A magnesium interstitial in diamond-cubic germanium in Fd3̄m, No. 227 (charge state +2, free-carrier scattering neglected, defect concentration 1 × 10²⁰ cm⁻³) was studied in r2SCAN + T-matrix and Boltzmann transport (remark: this method missed its lab check on dopants that give free carriers), where its phonon thermal conductivity at 300 K including only the defect's force-constant perturbation and not its mass equals 49.1 W/(m·K).
Within PBEsol (partly with r2SCAN force constants) + T-matrix and Boltzmann transport, an arsenic atom occupying a carbon lattice site in 4H-silicon carbide in P6₃mc, No. 186 (4H phase, defect on the C h site, charge state +1, without free-carrier scattering, orientationally averaged) (remark: the same calculation in r2SCAN missed its lab check on dopants that give free carriers; the defect's scattering is probably a little low; rough, as it's largely extrapolated to long waves) is found to have a lattice thermal conductivity at 300 K for a defect concentration of 1 × 10²¹ cm⁻³ of 68.3 W/(m·K).
Within HSE06 (partly with r2SCAN force constants) + T-matrix and Boltzmann transport, F on As's site in zinc-blende GaAs in F-43m (neutral, F relaxed off the site, like an interstitial beside a vacancy) (remark: the same calculation in r2SCAN missed its lab check) is found to have a κL at 300 K with 1 × 10¹⁷ defects/cm³ of 46.1 W/(m·K), a phonon heat conductivity for 1 × 10¹⁸ defects per cubic centimetre at 300 K of 45.2 W/(m·K), a lattice heat conductivity for 1 × 10¹⁹ defects per cubic centimeter at 300 K of 38.8 W/(m·K), a phonon thermal conductivity at 300 K and a defect density of 1 × 10²⁰ cm⁻³ of 20.6 W/(m·K) and a lattice thermal conductivity at 300 K for a defect concentration of 1 × 10²¹ cm⁻³ of 7.41 W/(m·K).
Within PBEsol (partly with r2SCAN force constants) + T-matrix and Boltzmann transport, As on In's site in ZnInGaO4 in R3m (ordered model, neutral, 1e20 defects/cm³) (remark: the same calculation in r2SCAN missed its lab check; the real, disordered material conducts heat much less well) is found to have a κ_lat perpendicular to c at 300 K of 21.1 W/(m·K) and a phonon thermal conductivity parallel to the c-axis at T = 300 K of 15.5 W/(m·K).
Within r2SCAN + T-matrix and Boltzmann transport, a fluorine atom occupying an arsenic lattice site in ZB indium arsenide (1×10²⁰ cm⁻³ defects in the +2 charge state, F displaced from the lattice site on relaxation, without phonon–carrier scattering) (remark: this method missed its lab check on dopants that give free carriers; the host's gap nearly or wholly closes in this functional; rough, as a distortion around the defect is nearly unstable) is found to have a lattice thermal conductivity at 300 K with defect scattering from the mass difference only of 21.8 W/(m·K).
H on N's site in wurtzite AlN in P63mc (charge +2, no free-carrier scattering, 1e20 defects/cm³, averaged over directions) was studied in r2SCAN + T-matrix and Boltzmann transport (remark: this method missed its lab check on dopants that give free carriers), where its lattice thermal conductivity at 300 K with defect scattering from the mass difference only equals 325 W/(m·K).
Within r2SCAN + T-matrix and Boltzmann transport, an iron atom occupying an indium lattice site in bixbyite indium oxide (S6-symmetric In site, charge +2, 3 unpaired electrons, no free-carrier scattering, 1e20 defects/cm³) (remark: this method missed its lab check on dopants that give free carriers; the defect's scattering is probably a little low; leaves out scattering by the defect's spin or reorientation; the change in the bonds probably reaches beyond the atoms calculated) is found to have a κph at 300 K for a 20 nm phonon-boundary scattering length of 3.44 W/(m·K), a κph at 300 K for a 100 nm phonon-boundary scattering length of 5.66 W/(m·K) and a κph at 300 K for a 1000 nm phonon-boundary scattering length of 9.55 W/(m·K).
Cd on C's site in C in Fd-3m (charge +1, 3 unpaired electrons, no free-carrier scattering) was studied in PBEsol (partly with r2SCAN force constants) + T-matrix and Boltzmann transport (remark: the same calculation in r2SCAN missed its lab check on dopants that give free carriers; leaves out scattering by the defect's spin or reorientation; from a small supercell, whose images affect the defect strongly), where its κL at 300 K with 1 × 10¹⁷ defects/cm³ equals 2280 W/(m·K), its phonon heat conductivity for 1 × 10¹⁸ defects per cubic centimetre at 300 K equals 2130 W/(m·K), its lattice heat conductivity for 1 × 10¹⁹ defects per cubic centimeter at 300 K equals 1480 W/(m·K) and its phonon thermal conductivity at 300 K and a defect density of 1 × 10²⁰ cm⁻³ equals 489 W/(m·K).
Within PBEsol (partly with r2SCAN force constants) + T-matrix and Boltzmann transport, a tin atom occupying a gallium lattice site in β-gallium oxide (octahedrally coordinated Ga site, charge state +1, 1×10²⁰ defects per cm³, excluding scattering by free carriers, lattice constants a > c > b) (remark: the same calculation in r2SCAN missed its lab check on dopants that give free carriers; the defect's scattering is probably a little low) is found to have a κph (∥ a, 300 K) of 12.0 W/(m·K), a phonon thermal conductivity in the b direction at 300 K of 20.0 W/(m·K) and a κ_lat normal to the ab plane at 300 K of 15.8 W/(m·K).
Within r2SCAN + T-matrix and Boltzmann transport, a calcium atom occupying a magnesium lattice site in magnesium oxide in Fm3̄m, No. 225 (electrically neutral) (remark: this method missed its lab check) is found to have a κL at 300 K with 1 × 10¹⁷ defects/cm³ of 53.8 W/(m·K), a phonon heat conductivity for 1 × 10¹⁸ defects per cubic centimetre at 300 K of 53.7 W/(m·K), a lattice heat conductivity for 1 × 10¹⁹ defects per cubic centimeter at 300 K of 52.9 W/(m·K), a phonon thermal conductivity at 300 K and a defect density of 1 × 10²⁰ cm⁻³ of 47.4 W/(m·K) and a lattice thermal conductivity at 300 K for a defect concentration of 1 × 10²¹ cm⁻³ of 31.0 W/(m·K).
A gallium atom occupying an aluminum lattice site in cubic aluminum antimonide (neutral, defect concentration 1 × 10²⁰ cm⁻³) was studied in PBEsol (partly with r2SCAN force constants) + T-matrix and Boltzmann transport (remark: the same calculation in r2SCAN missed its lab check), where its lattice thermal conductivity at 300 K with defect scattering from the mass difference only equals 34.8 W/(m·K) and its lattice thermal conductivity κL at 300 K including only the force-constant perturbation of the defect equals 40.1 W/(m·K).
Within HSE06 (partly with r2SCAN force constants) + T-matrix and Boltzmann transport, a germanium atom occupying an aluminum lattice site in alpha-alumina (charge state -3, off-center Ge, free-carrier scattering neglected, defect concentration 1×10²⁰ cm⁻³, directionally averaged) (remark: the same calculation in r2SCAN missed its lab check on dopants that give free carriers; the defect's scattering is probably a little low; may not be converged in the phonon mesh) is found to have a lattice thermal conductivity κL at 300 K including only the force-constant perturbation of the defect of 23.0 W/(m·K).
Within r2SCAN + T-matrix and Boltzmann transport, a gallium atom occupying a silicon lattice site in beta-silicon nitride (charge state -1, free-carrier scattering neglected, defect concentration 1 × 10²⁰ cm⁻³) (remark: this method missed its lab check on dopants that give free carriers; the defect's scattering is probably a little low; this method makes the pure crystal's conductivity far too high) is found to have a κ_lat perpendicular to c at 300 K of 74.2 W/(m·K) and a phonon thermal conductivity parallel to the c-axis at T = 300 K of 133 W/(m·K).
Within HSE06 (partly with r2SCAN force constants) + T-matrix and Boltzmann transport, a gold interstitial in diamond cubic silicon (charge state +1, free-carrier scattering neglected, defect concentration 1 × 10²⁰ cm⁻³) (remark: the same calculation in r2SCAN missed its lab check on dopants that give free carriers; from a small supercell, whose images affect the defect strongly; rough, as an atom is too loosely held to be harmonic) is found to have a phonon thermal conductivity at 300 K including only the defect's force-constant perturbation and not its mass of 101 W/(m·K).
A chlorine atom occupying a nitrogen lattice site in c-boron nitride (charge state +2, free-carrier scattering neglected, defect concentration 1 × 10²⁰ cm⁻³) was studied in r2SCAN + T-matrix and Boltzmann transport (remark: this method missed its lab check on dopants that give free carriers), where its lattice thermal conductivity at 300 K with defect scattering from the mass difference only equals 490 W/(m·K).
A silicon atom occupying a zinc lattice site in wurtzite zinc oxide (defects of charge +2 at 1×10²⁰ cm⁻³, no scattering by free electrons or holes, mean over crystal directions) was studied in HSE06 (partly with r2SCAN force constants) + T-matrix and Boltzmann transport (remark: the same calculation in r2SCAN missed its lab check on dopants that give free carriers; the defect's scattering is probably a little low), where its lattice thermal conductivity κL at 300 K including only the force-constant perturbation of the defect equals 38.6 W/(m·K).
A lanthanum atom occupying an aluminum lattice site in zinc-blende aluminum arsenide in F4̄3m, No. 216 (neutral, defect concentration 1 × 10²⁰ cm⁻³) was studied in HSE06 (partly with r2SCAN force constants) + T-matrix and Boltzmann transport (remark: the same calculation in r2SCAN missed its lab check; from a small supercell, whose images affect the defect strongly), where its lattice thermal conductivity at 300 K with defect scattering from the mass difference only equals 37.8 W/(m·K) and its lattice thermal conductivity κL at 300 K including only the force-constant perturbation of the defect equals 28.0 W/(m·K).
hexagonal indium nitride (orientationally averaged) was studied in r2SCAN + Boltzmann transport (3- and 4-phonon and isotope scattering) (remark: only informally compared with measurements), where its κph at 300 K for a 20 nm phonon-boundary scattering length equals 12.7 W/(m·K), its κph at 300 K for a 100 nm phonon-boundary scattering length equals 35.4 W/(m·K) and its κph at 300 K for a 1000 nm phonon-boundary scattering length equals 80.4 W/(m·K).
Gallium vacancies in wurtzite gallium nitride (charge state -3, free-carrier scattering neglected, defect concentration 1 × 10²⁰ cm⁻³) was studied in HSE06 (partly with r2SCAN force constants) + T-matrix and Boltzmann transport (remark: the same calculation in r2SCAN missed its lab check on dopants that give free carriers; the defect's scattering is probably a little low; a lower structure may have been missed; this charge state may not be the stable one), where its κ_lat perpendicular to c at 300 K equals 94.1 W/(m·K) and its phonon thermal conductivity parallel to the c-axis at T = 300 K equals 89.0 W/(m·K).